DFT results

- HfZrNb2O8 [I-42m]: GGA-PBE (remark: doubtful) D(E) averaged from about 0.4 eV below to about 0.4 eV above EF 0.508 states/eV per atom
- rhombohedral CdAl4 [R-3m], (10-11) facet, 7.5 Å slab: GGA-PBE work function 4.07 eV
- monoclinic LiCa4GaAs4 [Cm], (010) facet, 6.4 Å slab: GGA-PBE valence band maximum below the vacuum level 3.57 eV
- tetragonal Co3Cu [I4/mmm], (100) facet, 7.0 Å slab: revPBE work function 3.94 eV
- BiSc3SeTe5 [Cm], sheet, 2 layers: LDA (remark: doubtful) conduction band minimum below the vacuum level 4.46 eV
- monoclinic PtPdGe2 [P21/m], (010) facet, 7.3 Å slab: GGA-PBEsol surface energy 1.41 J/m²
- orthorhombic SnHfS3 [Pnma], (010) facet, 3.7 Å slab: MACE-MPA-0 (machine-learned potential) surface energy 0.29 J/m²
- BaSi2, film with its surfaces parallel to the (11-20) planes, with a thickness of about 10 Å: GGA-PBEsol calculated energy gap 0.00 eV